DFT results

Q: What does RPBE give for diffusion of the pair of substitutional Cl and a vacancy on Si sites along the (103)[010] symmetric tilt grain boundary in C11b WSi2 (remark: not checked against measurements)?
A: The energy of the defect at the boundary minus that of the same defect in bulk WSi$_{2}$ is -1.61 eV.